First-principles data

| Compound | Symmetry | System | Method | Density of states within about 0.2 eV of the Fermi level [states/eV per atom] |
|---|---|---|---|---|
| Ta<sub>2</sub>Mo<sub>3</sub> | No. 166 | (0001) surface, 9.3 Å film | DFT-r2SCAN | 1.047 |
| MgYSc2Zn4 | R-3m | (10-10) surface, 5.4 Å film | DFT-PBEsol | 0.870 |
| SrAuBi | F-43m | - | DFT (LDA) | 0.103 |
| Ta4AlSi | I422 | - | DFT (LDA) | 0.626 |